DFT results

Compound & Symmetry & expt. & Theory & Remark & Result \\
\hline
Ta$_{2}$ReOs & No. 225 & - & PBEsol & - & formation energy -0.33 eV/atom \\
Pr3Ga5O12 & Pm & Pr3Ga5O12 (garnet, Ia-3d): density = 6.4 g/cm³ & r2SCAN & - & density ρ 6.85 g/cm3; energy above the convex hull of competing phases 83 meV/atom \\
RbNaCuI3 & Cmcm & - & HSE06 & - & theoretical minimum direct energy gap 3.83 eV \\
Sr$_{5}$Ga$_{5}$Si$_{3}$H$_{2}$ & No. 160 & - & isotropic Eliashberg theory in r²SCAN & - & isotropic Eliashberg T$_{c}$ 3.2 K \\
KClO2 & Cmcm & - & GW (G0W0@r²SCAN) & - & theoretical E$_{g}$ 6.03 eV \\
BeP2N4 & Fd-3m & - & r2SCAN & - & mean atomic volume 7.6 A^3/atom \\
Tl$_{2}$Ba$_{2}$Si$_{2}$O$_{7}$ & No. 166 & - & r²SCAN, averaged at 300 K & - & ⟨m$_{h}$*⟩ 1.27 m_e \\
Pd$_{4}$SiTe & No. 123 & - & r2SCAN & - & solar-weighted absorptance of a planar surface 37 %; plasmonic quality factor −ε$_{1}$/ε$_{2}$ at 633 nm 0.44; spectral reflectance at 633 nm 57 %; luminous transmittance in daylight (10 nm film) 38 %; 633 nm reflectivity contrast between light polarizations 15 points \\
N1 Th3 Tl1 & Pm-3m, cubic & - & PBEsol & - & ρ(300 K) 24.0 μΩ-cm \\
tantalum monohydride & No. 152 & - & PBEsol & - & mean atomic volume 10.0 A^3/atom \\
ZnICl & No. 24 & - & r2SCAN & - & magnetization M 0.00 Bohr magnetons per atom \\
Li$_{2}$GaBi & No. 225 & - & r²SCAN+rVV10 & - & magnetization M 0.00 Bohr magnetons per atom \\
CdZnOF$_{2}$ & No. 5 & - & HSE06 & - & theoretical minimum direct energy gap 2.33 eV \\
Li$_{2}$AgSb & No. 216 & - & r2SCAN & without LO-TO splitting & maximum zone-center phonon frequency (no LO-TO splitting) 304 cm⁻¹ \\
Be$_{2}$PdS$_{3}$ & No. 115 & - & perturbation theory (r²SCAN) & - & optical dielectric constant (AMSET input) 7.3 \\
DyS2 & P4/nmm & DyS2 (tetragonal): density = 6.48 g/cm³ & r2SCAN & - & density ρ 6.40 g/cm3; energy above the convex hull of competing phases 80 meV/atom; N(E$_{F}$) 0.13 per eV per atom \\
BaMg$_{5}$ & No. 191 & - & r2SCAN & - & magnetization M 0.00 Bohr magnetons per atom \\
Ir$_{2}$GaGe & No. 11 & - & PBEsol & - & magnetization M 0.00 Bohr magnetons per atom \\
LiCaVO$_{4}$ & No. 63 & - & r2SCAN & - & density ρ 3.06 g/cm3; E$_{coh}$ per atom 5.61 eV/atom \\
yttrium oxyiodide & No. 129 & - & r²SCAN+rVV10 & - & magnetization M 0.00 Bohr magnetons per atom \\
Sc2Cu & I4/mmm & - & r²SCAN+rVV10 & - & mean atomic volume 19.5 A^3/atom \\
BeTa$_{2}$Se$_{2}$ & No. 164 & - & r2SCAN & - & root mean square Fermi velocity 4.57 10⁵ m/s; r2SCAN mean in-plane plasma frequency ω$_{p}$,∥ 3.25 eV \\
CaZn2P2 & P-3m1 & - & DD-r²SCANH with spin-orbit coupling & - & DD-r²SCANH E$_{g}$(min. direct) − E$_{g}$(fundamental) 0.37 eV \\
CrB-type tantalum monoboride & - & - & PBEsol & - & lowest principal resistivity ρ$_{min}$ at room temperature (phonon scattering only) 7.49 μΩ-cm; maximum-to-minimum directional resistivity ratio 1.48; ρ$_{ph}$(77 K) from Ziman's resistivity formula 0.85 μΩ-cm; phonon-limited TCR at room temperature 0.44 % per K; Drude transport lifetime τ$_{tr}$ at room temperature 21.8 fs; ħω_p (PBEsol) 5.12 eV \\